DFT results

NbMo4Cr (P4/mmm) by MACE-MPA-0 (machine-learned potential) → bulk modulus 291 GPa
Rh2PdSn (I4/mmm), neutral Rh vacancy, 32-atom cell by vdW-DF-cx → density of states within about 0.4 eV of the Fermi level 1.067 states/eV per atom
MgPbF6 (R-3), (11-20) surface plane, 10.6 Å thick film by HSE12 → electron affinity 6.00 eV
NbIr2 (I41/amd), (001) surface, 18.0 Å film by DFT (LDA) → work function 5.15 eV
ScZrGa4 (Imm2), (010) surface plane, 6.6 Å thick film by HSE12 → calculated band gap 0.00 eV
YSc5InN7 (R3m), point defect Ti_{Sc} (site 2 of 5), 1/15 substitution by hybrid DFT (HSE06) → calculated widest gap near the Fermi level 0.975 eV, calculated gap between filled and empty levels 0.000 eV
BaAl4O7 (C2/c), point defect Si_{Al} (site 2 of 2), 1/8 substitution by DFT (r2SCAN) → substitution energy 3.39 eV
Zr7TaHg8 (Fmmm), closely spaced dopants by DFT (r2SCAN) → shortest distance between the two Ta atoms 2.904 Å
Ca3PClIBr (Pmmm) by WC → bulk modulus 39 GPa
Ga7As2Sb5 (I-4m2), point defect Te_{Sb} (site 3 of 3), 1/10 substitution by DFT (r2SCAN) → substitution energy 0.47 eV
NbAu4 (I4/mmm) by DFT-PBEsol → elastic constant C33 213.0 GPa, elastic constant C44 56.61 GPa, Poisson's ratio (Hill average) 0.403, longitudinal speed of sound in a polycrystal 3.664 km/s, transverse speed of sound in a polycrystal 1.479 km/s, elastic Debye temperature 193.9 K
CrPd4Au4 (I4/mmm), (100) surface plane, 8.4 Å thick film by hybrid DFT (HSE06) (remark: not the ground state) → net magnetic moment 0.44 μB per atom